| compound | space group | functional | remark | energy relative to the composition-weighted average of Ba₃Pb₂Nb₄O₁₅ and Sr₃Pb₂Nb₄O₁₅ in their P3m1 forms [meV/atom] |
|---|---|---|---|---|
| Ba2SrPb2Nb4O15 | P3m1 | DFT (r2SCAN) | doubtful: the cell and its end members may not have kept one structure | -1.406 |